First-principles data

At the r2SCAN+U+rVV10 level, K4MnBr6 (R-3c) (at 300 K) shows a median mean free path Λ of thermal energy carriers of 9.0 nm, a median heat-carrier speed of 1.6 km/s and a thermal-conductivity-weighted median phonon lifetime of 4.4 ps.